DFT results

Si(110) surface with each outermost Si atom capped by one H atom, surface Si atom (bonded to 3 Si, and to C of the adsorbate; level with the adsorbate-free surface's top heavy atom) beside reacted CF2 (turned into CHF2 (with H from the slab, on Si)), adsorbate coverage of 0.80 per nm² by r²SCAN ΔSCF on r²SCAN+rVV10 geometries (remark: other products may be lower) -> BE(Si 2p3/2) relative to E$_{vac}$ of the surface prior to adsorption (single-line experimental calibration) 104.18 eV, silicon 2p3/2 core-electron binding energy shift (ΔCEBE) from the same level in the substrate 0.29 eV, Si 2p3/2 XPS shift due to initial-state effects, measured from the substrate's own peak 0.00 eV, final-state (screening) contribution to the Si 2p3/2 binding energy shift from the substrate line 0.29 eV